Compound, Space group, System, Theory, Remark, Result
Ta2C, P-3m1, "Hf migration by the vacancy mechanism, on Ta's site, paired with a vacancy of Ta, rich limits set by the pure elements or spontaneous vacancies, ignoring other compounds", optB86b-vdW on r2SCAN geometries, the same calculation in r2SCAN missed its lab check; diffusion in real samples may be far faster, activation energy of diffusion with equilibrium vacancies (Ta-rich) 8.58 eV; activation energy of diffusion with equilibrium vacancies (C-rich) 7.58 eV
Hf₂Si₂O₅N₂ in the amorphous state, -, "reaction Hf-O + NH3 → Hf-NH2 + H-O of one molecule with one Hf-O bond, at one 2.24 Å Hf–O bond chosen for a low-energy transition state, attacked Hf bonded to 6 O, leaving O bonded to 1 Si and 2 Hf at 98° and 142° to that bond, in the product", r2SCAN+rVV10, a learned potential made the glass; other bonds change too, Bader charge of the attacked Hf 2.62 e; Bader charge of the leaving O -1.49 e; Bader charge of the molecule's N -1.46 e; Bader charge of the transferred H 0.67 e